1. monoclinic ZnN2F2 in No. 12, under an applied pressure of 1 GPa: PBEsol+D3 mean atomic volume 12.7 A^3/atom
2. B3 magnesium selenide: DFT (LDA) mean atomic volume 25.4 A^3/atom